## am-In2O3, O atom (bonded to 4 In; 2.76 Å from the defect) at interstitial H (charge -1; as a hydroxyl; nearest metals In at 2.4 Å, In at 2.5 Å, In at 2.6 Å, In at 2.8 Å and In at 3.1 Å)
HSE06 on r2SCAN geometries results
remark: such values missed their lab check; a learned potential made the glass; the structure isn't a minimum in HSE06; metals trap two of the electrons, and in HSE06 such forms are almost never as stable as charge +1; includes a lasting rearrangement of the glass
C_Q (e²qQ/h) of ¹⁷O: 5.95 MHz

## amorphous indium-zinc oxide (5:1 In:Zn), O atom (bonded to 5 In at 2.18 to 2.41 Å), pristine, quenched model 1
r2SCAN with semicore states results
remark: such values missed their lab check; a learned potential made the glass
C_Q (e²qQ/h) of ¹⁷O: 2.27 MHz

## amorphous gallium-zinc oxide (2:1 Ga:Zn), O atom (bonded to 3 Ga and 1 Zn at 1.85 to 2.28 Å), pristine, quenched model 1
r2SCAN with semicore states results
remark: such values missed their lab check; a learned potential made the glass
C_Q (e²qQ/h) of ¹⁷O: -3.60 MHz

## amorphous In-Ga-Zn oxide (In:Ga:Zn = 1:1:2), O atom (bonded to 1 In and 3 Zn; 2.43 Å from the defect) at an O vacancy holding one H (charge -1; as H on metal; the missing O was bonded to 2 In and 2 Zn; nearest metals Zn at 1.6 Å, In at 1.9 Å, Zn at 2.3 Å, In at 2.8 Å and Zn at 3.5 Å)
DFT-r2SCAN results
remark: such values missed their lab check; a learned potential made the glass; metals trap two of the electrons, and in HSE06 such forms are almost never as stable as charge +1
C_Q (e²qQ/h) of ¹⁷O: -1.28 MHz
asymmetry parameter of the nuclear quadrupole interaction: 0.87

## amorphous gallium-zinc oxide (1:5 Ga:Zn), O atom (bonded to 1 Ga and 2 Zn; 2.96 Å from the defect) at an O vacancy (charge 0; the missing O was bonded to 4 Zn; nearest metals Zn at 1.4 Å, Zn at 1.9 Å, Zn at 1.9 Å, Ga at 3.3 Å and Zn at 3.5 Å)
DFT-r2SCAN results
remark: such values missed their lab check; a learned potential made the glass
C_Q (e²qQ/h) of ¹⁷O: 3.10 MHz
asymmetry parameter of the nuclear quadrupole interaction: 0.75

## amorphous InGaZnO4, O atom (bonded to 1 In, 1 Ga and 2 Zn; 3.26 Å from the defect) at an O vacancy holding one H (charge +1; as H on metal; the missing O was bonded to 1 In, 1 Ga and 1 Zn; nearest metals Ga at 2.0 Å, In at 2.3 Å, Zn at 2.5 Å, Ga at 2.8 Å and Ga at 3.2 Å)
LAK on r2SCAN geometries results
remark: such values missed their lab check; a learned potential made the glass
C_Q (e²qQ/h) of ¹⁷O: 1.67 MHz

## amorphous multicomponent oxide with In, Ga and Zn cations in a mole ratio of 2:2:1, O atom (bonded to 2 Ga; to 1 In and 2 Ga without the defect; 3.38 Å from the defect) at interstitial H (charge -1; as a hydroxyl; nearest metals In at 2.6 Å, In at 2.8 Å, In at 2.9 Å, Ga at 3.0 Å and In at 3.1 Å)
HSE06 on r2SCAN geometries results
remark: such values missed their lab check; a learned potential made the glass; the structure isn't a minimum in HSE06; metals trap two of the electrons, and in HSE06 such forms are almost never as stable as charge +1; includes a lasting rearrangement of the glass
C_Q (e²qQ/h) of ¹⁷O: -4.57 MHz

## amorphous multicomponent oxide with In, Ga and Zn cations in a mole ratio of 2:1:1, O atom (bonded to 1 In and 2 Zn; to 1 In and 3 Zn without the defect; 3.56 Å from the defect) at an O vacancy (charge +2; the missing O was bonded to 2 In and 1 Ga; nearest metals In at 2.2 Å, Ga at 2.9 Å, Zn at 3.2 Å, In at 3.4 Å and Ga at 3.8 Å)
DFT-r2SCAN results
remark: such values missed their lab check; a learned potential made the glass
C_Q (e²qQ/h) of ¹⁷O: -3.63 MHz
asymmetry parameter of the nuclear quadrupole interaction: 0.86

## amorphous multicomponent oxide with In, Ga and Zn cations in a mole ratio of 10:1:1, O atom (bonded to 3 In and 1 Zn at 2.02 to 2.19 Å), pristine, quenched model 4
DFT-r2SCAN results
remark: such values missed their lab check; a learned potential made the glass
C_Q (e²qQ/h) of ¹⁷O: -2.46 MHz
asymmetry parameter of the nuclear quadrupole interaction: 0.60

## amorphous In-Zn oxide (In:Zn = 1:3), O atom (bonded to 2 In and 2 Zn; 3.20 Å from the defect) at an O vacancy (charge 0; the missing O was bonded to 2 In and 2 Zn; nearest metals Zn at 1.5 Å, In at 1.9 Å, In at 2.4 Å, Zn at 2.6 Å and Zn at 3.0 Å)
DFT-r2SCAN results
remark: such values missed their lab check; a learned potential made the glass; it may ionize in a larger cell; includes a lasting rearrangement of the glass; the sign means little, as η is near 1
C_Q (e²qQ/h) of ¹⁷O: -2.95 MHz
asymmetry parameter of the nuclear quadrupole interaction: 0.94

## amorphous In-Ga-Zn oxide (In:Ga:Zn = 4:1:1), O atom (bonded to 3 In and 1 Ga; 2.46 Å from the defect) at an O vacancy holding one H (charge -1; as H on metal; the missing O was bonded to 4 In; nearest metals Ga at 1.7 Å, In at 1.7 Å, In at 1.8 Å, In at 3.2 Å and Zn at 3.6 Å)
DFT-r2SCAN results
remark: such values missed their lab check; a learned potential made the glass; it may ionize in a larger cell; metals trap two of the electrons, and in HSE06 such forms are almost never as stable as charge +1
C_Q (e²qQ/h) of ¹⁷O: 4.49 MHz
asymmetry parameter of the nuclear quadrupole interaction: 0.57

## amorphous multicomponent oxide with In, Ga and Zn cations in a mole ratio of 1:3:2, O atom (bonded to 1 Ga and 3 Zn at 1.88 to 2.10 Å), pristine, quenched model 5
LAK on r2SCAN geometries results
remark: such values missed their lab check; a learned potential made the glass
C_Q (e²qQ/h) of ¹⁷O: 2.69 MHz

## amorphous indium-zinc oxide (1:5 In:Zn), O atom (bonded to 1 In and 2 Zn; to 1 In and 3 Zn without the defect; 2.92 Å from the defect) at an O vacancy holding two H (charge +2; as one H on metal and a hydroxyl; the missing O was bonded to 1 In and 3 Zn; nearest metals Zn at 1.9 Å, Zn at 2.2 Å, In at 2.3 Å, Zn at 2.8 Å and Zn at 3.1 Å)
HSE06 on r2SCAN geometries results
remark: such values missed their lab check; a learned potential made the glass
C_Q (e²qQ/h) of ¹⁷O: 3.94 MHz

## amorphous In-Ga-Zn oxide (In:Ga:Zn = 3:1:1), O atom (bonded to 4 In; 2.67 Å from the defect) at an O vacancy (charge +2; the missing O was bonded to 1 In and 3 Zn; nearest metals Zn at 2.2 Å, Zn at 2.6 Å, In at 2.7 Å, Zn at 2.7 Å and Zn at 3.3 Å)
HSE06 on r2SCAN geometries results
remark: such values missed their lab check; a learned potential made the glass
C_Q (e²qQ/h) of ¹⁷O: 4.12 MHz

## amorphous Ga-Zn oxide (Ga:Zn = 1:2), O atom (bonded to 1 Ga and 3 Zn; 2.89 Å from the defect) at an O vacancy (charge 0; the missing O was bonded to 2 Ga and 1 Zn; nearest metals Ga at 1.5 Å, Ga at 1.6 Å, Zn at 2.0 Å, Zn at 2.7 Å and Zn at 3.6 Å)
LAK on r2SCAN geometries results
remark: such values missed their lab check; a learned potential made the glass
C_Q (e²qQ/h) of ¹⁷O: 1.82 MHz

## amorphous Ga2O3, O atom (bonded to 3 Ga; 3.79 Å from the defect) at interstitial H (charge +1; as a hydroxyl; nearest metals Ga at 2.4 Å, Ga at 2.5 Å, Ga at 2.7 Å, Ga at 3.1 Å and Ga at 3.3 Å)
DFT-r2SCAN results
remark: such values missed their lab check; a learned potential made the glass; includes a lasting rearrangement of the glass
C_Q (e²qQ/h) of ¹⁷O: 6.17 MHz
asymmetry parameter of the nuclear quadrupole interaction: 0.35

## amorphous In-Ga-Zn oxide (In:Ga:Zn = 4:2:3), O atom (bonded to 1 Ga and 2 Zn at 1.78 to 1.97 Å), defect-free, quenched sample 5
LAK on r2SCAN geometries results
remark: such values missed their lab check; a learned potential made the glass; the sign means little, as η is near 1
C_Q (e²qQ/h) of ¹⁷O: 3.66 MHz

## amorphous indium-gallium oxide (1:1 In:Ga), O atom (bonded to 3 In; 3.05 Å from the defect) at an O vacancy holding two H (charge 0; as two H on metals; the missing O was bonded to 1 In and 2 Ga; nearest metals Ga at 1.9 Å, Ga at 2.0 Å, In at 2.2 Å, In at 3.5 Å and Ga at 3.7 Å)
HSE06 on r2SCAN geometries results
remark: such values missed their lab check; a learned potential made the glass
C_Q (e²qQ/h) of ¹⁷O: 4.79 MHz

## amorphous multicomponent oxide with In, Ga and Zn cations in a mole ratio of 3:1:2, O atom (bonded to 1 In, 1 Ga and 1 Zn; 2.93 Å from the defect) at an O vacancy holding one H (charge -1; as H on metal; the missing O was bonded to 3 In; nearest metals In at 1.5 Å, In at 2.2 Å, Ga at 2.5 Å, In at 2.7 Å and In at 3.5 Å)
DFT-r2SCAN results
remark: such values missed their lab check; a learned potential made the glass; it may ionize in a larger cell; metals trap two of the electrons, and in HSE06 such forms are almost never as stable as charge +1; includes a lasting rearrangement of the glass; the sign means little, as η is near 1
C_Q (e²qQ/h) of ¹⁷O: -3.57 MHz
asymmetry parameter of the nuclear quadrupole interaction: 0.92

## amorphous multicomponent oxide with In, Ga and Zn cations in a mole ratio of 2:1:3, O atom (bonded to 2 In and 2 Zn; 2.74 Å from the defect) at an O vacancy holding two H (charge 0; as two H on metals; the missing O was bonded to 1 In and 2 Zn; nearest metals Zn at 2.2 Å, In at 2.2 Å, Zn at 2.4 Å, In at 2.9 Å and Zn at 3.2 Å)
DFT-r2SCAN results
remark: such values missed their lab check; a learned potential made the glass
C_Q (e²qQ/h) of ¹⁷O: 3.10 MHz
asymmetry parameter of the nuclear quadrupole interaction: 0.60

## amorphous gallium-zinc oxide (5:1 Ga:Zn), O atom (bonded to 2 Ga and 1 Zn at 1.85 to 2.02 Å), pristine, quenched model 1
r2SCAN with semicore states results
remark: such values missed their lab check; a learned potential made the glass
C_Q (e²qQ/h) of ¹⁷O: 5.98 MHz

## amorphous In-Ga-Zn oxide (In:Ga:Zn = 2:1:2), O atom (bonded to 3 In; 3.70 Å from the defect) at interstitial H (charge -1; as a hydroxyl; nearest metals Zn at 2.6 Å, In at 2.7 Å, In at 2.7 Å, Zn at 2.9 Å and In at 2.9 Å)
DFT-r2SCAN results
remark: such values missed their lab check; a learned potential made the glass; it may ionize in a larger cell; metals trap two of the electrons, and in HSE06 such forms are almost never as stable as charge +1
C_Q (e²qQ/h) of ¹⁷O: 4.82 MHz
asymmetry parameter of the nuclear quadrupole interaction: 0.31

## amorphous indium-gallium oxide (3:1 In:Ga), O atom (bonded to 3 In and 1 Ga; 3.22 Å from the defect) at an O vacancy (charge 0; the missing O was bonded to 3 In and 1 Ga; nearest metals Ga at 1.6 Å, In at 1.9 Å, In at 2.4 Å, In at 2.5 Å and In at 3.7 Å)
HSE06 on r2SCAN geometries results
remark: such values missed their lab check; a learned potential made the glass
C_Q (e²qQ/h) of ¹⁷O: -2.45 MHz

## amorphous indium-gallium oxide (1:2 In:Ga), O atom (bonded to 1 In and 2 Ga; 2.81 Å from the defect) at an O vacancy holding two H (charge 0; as two H on metals; the missing O was bonded to 4 Ga; nearest metals Ga at 1.6 Å, Ga at 2.1 Å, Ga at 2.3 Å, Ga at 2.3 Å and Ga at 3.2 Å)
DFT-r2SCAN results
remark: such values missed their lab check; a learned potential made the glass
C_Q (e²qQ/h) of ¹⁷O: 5.19 MHz
asymmetry parameter of the nuclear quadrupole interaction: 0.12